Computed values

According to hybrid DFT (HSE06), the (010) surface of La2ZnSi (space group P21/m) (10.3 Å film) (remark: doubtful: it includes the strain energy of another functional's geometry) has a surface energy per unit area of 1.01 J/m^2.
According to PBEsol+D3, a BrCsF6(11-20) slab (space group R-3m, No. 166) (5.8 Å slab) (remark: doubtful: it includes the strain energy of another functional's geometry) has a surface energy per unit area of 0.22 J/m^2.
According to DFT (r2SCAN), the (110) surface of NiAu4 (space group I4/m) (8.9 Å film) has a surface energy per unit area of 1.21 J/m^2.
According to DFT (r2SCAN), the (100) surface of Ca2MgS3 (space group Immm) (11.6 Å film) has a surface energy per unit area of 1.02 J/m^2.
According to PET-MAD-S 1.6 (machine-learned potential), a Cl3CsK2(010) slab (space group Immm, No. 71) (13.1 Å slab) has a surface energy per unit area of 0.11 J/m^2.
According to DFT (r2SCAN), an AuZr8(100) slab (space group I4/mmm, No. 139) (9.5 Å slab) has a surface energy per unit area of 1.81 J/m^2.
At the DFT (LDA) level, a Li2Se2Sr(11-20) slab (space group P-3m1, No. 164) (6.4 Å slab) (remark: doubtful: it includes the strain energy of another functional's geometry) shows a surface energy per unit area of 0.68 J/m^2.
At the DFT-PBEsol level, an Au2RhY(100) slab (space group I-4m2, No. 119) (6.2 Å slab) shows a surface energy per unit area of 1.55 J/m^2.
At the BEEF-vdW level, a LaNNiSi(100) slab (space group P4/nmm, No. 129) (5.7 Å slab) (remark: doubtful: it includes the strain energy of another functional's geometry) shows a surface energy per unit area of 1.55 J/m^2.
At the DFT (r2SCAN) level, a Ca4InSb(101) slab (space group P4/mmm, No. 123) (8.6 Å slab) shows a surface energy per unit area of 0.48 J/m^2.
At the DFT (r2SCAN) level, the (100) surface of LaCoIrGe2 (space group I-4m2) (4.1 Å film) shows a surface energy per unit area of 1.42 J/m^2.
According to DFT-PBEsol, a NiO3Tl(001) slab (space group Pnma, No. 62) (10.4 Å slab) (remark: doubtful) has a surface energy per unit area of 1.01 J/m^2.